We ran DFT-PBEsol on CeIrAl4Ge2 (P4/mmm) and found that its spin polarization P close to the Fermi level is 65.78 % and its largest single-site spin moment (m_max) is 0.533 μB.